Calculated properties

compound  symmetry  method  result
SnMgTe2  P3m1, #156  rVV10  polycrystalline shear modulus in the Voigt-Reuss-Hill approximation 9.66 GPa; aggregate Young's modulus Y (VRH) 25.83 GPa; elastic stiffness coefficient c11 43.66 GPa; elastic stiffness coefficient c12 22.45 GPa; elastic stiffness coefficient c13 15.72 GPa; elastic stiffness coefficient c33 42.69 GPa
In5GaSe6  Cm, #8  PET-OMat-S+D3(BJ) (machine-learned potential)  polycrystalline shear modulus in the Voigt-Reuss-Hill approximation 14.20 GPa; aggregate Young's modulus Y (VRH) 35.97 GPa; maximum zone-centre phonon frequency ω_max of the modelled cell 248.2 cm⁻¹; ΔH_mix relative to GaSe (C2/m) and InSe (C2/m) 4.226 meV/atom; Poisson's ratio from the Hill-averaged bulk and shear moduli 0.266
ordered SnS0.2Se0.6Te0.2  R3m, #160  PET-OMAD-S (machine-learned potential)  polycrystalline shear modulus in the Voigt-Reuss-Hill approximation 23.73 GPa; aggregate Young's modulus Y (VRH) 61.97 GPa; elastic stiffness coefficient c11 84.41 GPa; elastic stiffness coefficient c12 30.41 GPa; elastic stiffness coefficient c13 45.41 GPa; elastic stiffness coefficient c33 67.44 GPa
TiWNi2Zn2  P-3m1, #164  SevenNet-0 (machine-learned potential)  polycrystalline shear modulus in the Voigt-Reuss-Hill approximation 33.09 GPa; aggregate Young's modulus Y (VRH) 92.98 GPa; elastic stiffness coefficient c11 217.4 GPa; elastic stiffness coefficient c12 120.5 GPa; elastic stiffness coefficient c13 131.6 GPa; elastic stiffness coefficient c33 279.5 GPa